Crystal & Symmetry & Functional & MLIP molecular adsorption energy of CH$_4$ (MLIP-relaxed structures) [eV] \\
\hline
triclinic WTe$_3$O$_{12}$(110) surface & P$\bar{1}$ & PET-MAD & -0.44 \\
monoclinic Mn$_3$Pd$_7$(510) surface & C2/m & PET-MAD & -0.50 \\